First-principles data

Task: estimate the PBEsol result for a (010)-oriented slab of Y7Pd2S2 (thickness: approx. 15 Å, indexing: ordered cell, substitution: Bi for outermost Y).
Answer: DOS within ~0.2 eV of EF 1.024 states/eV per atom

Task: estimate the HSE06 result for a (001) film of Ta2W3 (about 8 Å thick ({100} on the underlying cubic axes), with Mo for the outermost W).
Answer: DOS within ~0.2 eV of EF 1.205 states/eV per atom

Q: What does HISS+SOC give for Au2SnSb (R3m)?
A: The DOS within ~0.2 eV of EF is 0.379 states/eV per atom and the avg. Fermi velocity vF is 10.85 10⁵ m/s.

Q: What does HSE06 give for a two-dimensional structure of NbCrS5 (P2_1/m, no. 11) (1 layer thick)?
A: The DOS within ~0.2 eV of EF is 0.210 states/eV per atom, the spin polarisation near the Fermi level is 43.90 % and the largest atomic spin magnetic moment is 2.838 Bohr magnetons.

Q: What does r2SCAN+SOC give for the (101) surface of Y5AgIn4 (P4/mmm) (10.5 Å film)?
A: The DOS within ~0.2 eV of EF is 0.860 states/eV per atom.

Task: estimate the r²SCAN result for V3W3Mo (100) (P-1, no. 2) (9.2 Å thick layer).
Answer: DOS within ~0.2 eV of EF 0.762 states/eV per atom

Q: What does r²SCAN give for NbAlC (110) (P4/nmm, no. 129) (11.1 Å thick layer)?
A: The DOS within ~0.2 eV of EF is 0.442 states/eV per atom.

Q: What does v2-sregTM give for a (001)-oriented slab of CsF2 (ca. 11 Å thick, outermost fluorine exchanged for bromine) (remark: doubtful: the average over energy may be far from the value at the Fermi level itself, and can even change the other way)?
A: The DOS within ~0.2 eV of EF is 1.519 states/eV per atom.

Q: What does HISS give for PdAgZn2 (110) (Fm-3m, no. 225) (4.3 Å thick layer) (remark: doubtful)?
A: The DOS within ~0.2 eV of EF is 0.245 states/eV per atom.

Q: What does r2SCAN+SOC give for Pt3Cu4 (001) (I4/mmm, no. 139) (12.1 Å thick layer)?
A: The DOS within ~0.2 eV of EF is 0.642 states/eV per atom.

Task: estimate the vdW-DF-cx result for a sheet of Nb3ReSe8 (Cm) (2 layers).
Answer: DOS within ~0.2 eV of EF 0.573 states/eV per atom and largest atomic spin magnetic moment 0.018 Bohr magnetons

Task: estimate the HSE06 result for the (10-10) surface of VCu2 (P6/mmm) (17.9 Å film).
Answer: DOS within ~0.2 eV of EF 0.350 states/eV per atom

Q: What does GAM give for Co2PdAl3 (110) (P4/mmm, no. 123) (5.9 Å thick layer)?
A: The DOS within ~0.2 eV of EF is 0.658 states/eV per atom, the spin polarisation near the Fermi level is -22.10 % and the largest atomic spin magnetic moment is 1.056 Bohr magnetons.

Q: What does PBEsol give for Nb2MoNi (110) (P4/mmm, no. 123) (9.1 Å thick layer) (remark: doubtful)?
A: The DOS within ~0.2 eV of EF is 0.923 states/eV per atom.

Q: What does r²SCAN give for HfTi2Si2 (100) (P4/mbm, no. 127) (10.3 Å thick layer)?
A: The DOS within ~0.2 eV of EF is 0.831 states/eV per atom.

Task: estimate the PBEsol result for Zr2Ta2Rh (110) (I4/mmm, no. 139) (7.0 Å thick layer).
Answer: DOS within ~0.2 eV of EF 1.158 states/eV per atom

Q: What does r²SCAN give for a (100) film of YbCuSb2 (about 13 Å thick)?
A: The DOS within ~0.2 eV of EF is 1.111 states/eV per atom.

Task: estimate the PBEsol result for ZnSn4 (Ccce) (remark: doubtful).
Answer: DOS within ~0.2 eV of EF 0.385 states/eV per atom

Task: estimate the r²SCAN result for MoPd2Au2 (10-10) (P-3m1, no. 164) (7.2 Å thick layer).
Answer: DOS within ~0.2 eV of EF 0.716 states/eV per atom

Task: estimate the r2SCAN+SOC result for a two-dimensional structure of IrSnS4 (C2/m, no. 12) (1 layer thick).
Answer: DOS within ~0.2 eV of EF 0.790 states/eV per atom

Task: estimate the PBEsol result for the (10-10) surface of ZrAuIn (P-62m) (12.4 Å film).
Answer: DOS within ~0.2 eV of EF 0.824 states/eV per atom

Task: estimate the optB88-vdW result for a (010) film of Sc3Sb2Te (about 12 Å thick ({110} on the underlying cubic axes), with Nb for the outermost Sb).
Answer: DOS within ~0.2 eV of EF 1.460 states/eV per atom

Task: estimate the PBEsol result for FePd3Cu (Cmcm, no. 63).
Answer: DOS within ~0.2 eV of EF 0.553 states/eV per atom, spin polarisation near the Fermi level -43.46 %, Voigt–Reuss–Hill shear modulus 72.23 GPa, modulus of elasticity (Hill average) 192.7 GPa, largest atomic spin magnetic moment 3.237 Bohr magnetons and Poisson's ratio νH in the Hill approximation 0.334

Task: estimate the optB88-vdW result for a (100)-oriented slab of TiPd (ca. 11 Å thick, outermost palladium exchanged for gold).
Answer: DOS within ~0.2 eV of EF 1.405 states/eV per atom